Simulation summary

HSE06 momentum matrix elements and transition energies gives Li–O in Al6Ga30N36 a radiative capture coefficient for electrons of 0.273 10⁻¹³ cm³/s.